[rev-vdW-DF2] bond scission of adsorbed CH2CHC(O)CHCHC that gives CH2CHC(O)CHCC* and H* on rhodium (211): breaking C-H bond distance at the TS = 1.68 Å, magnitude of the TS imaginary frequency with the slab atoms held fixed = 842 cm-1, net Bader charge of the adsorbate at the transition state = -0.80 e, zero-point energy correction to the forward activation energy = -0.15 eV
[r2SCAN on rescaled PBEsol geometries] CoAl (Pm-3m, No. 221), freestanding 1.22-nm-thick (111)-oriented thin film, conduction along [1-21] at 300 K, 15 layers of atoms, each face ending in aluminum (remark: not checked against measurements): ballistic conductance divided by width (G_b/W) = 8.82 G₀/nm, area-specific ballistic conductance G_bal/A = 0.559 ×10¹⁵ S/m², area-normalized ballistic conductance relative to bulk = 1.45, fraction of bulk conductivity at the same constant scattering time = 1.07
[ωB97M-V//ωB97X-D3(BJ)] gaseous TaH2Cl⁻, quartet, anion of: chlorodihydridotantalum (remark: a ground state's spin is unsure): electronic energy difference E(doublet) − E(quartet) = 0.11 eV
[LAK] TaNi2TeSe (Pnma, No. 62), r2SCAN-relaxed structure, b < a < c (remark: without dispersion, so weakly bound layers or chains may lie too far apart): ρ₀λ product along a (constant mean free path approximation) = 13.1 ×10⁻¹⁶ Ω m², ρ₀λ product along b (constant mean free path approximation) = 16.5 ×10⁻¹⁶ Ω m², resistivity–mean free path product for transport along c, constant-λ approximation = 732 ×10⁻¹⁶ Ω m², ρλ product (constant mean free path, from the direction-averaged conductivity) = 21.7 ×10⁻¹⁶ Ω m²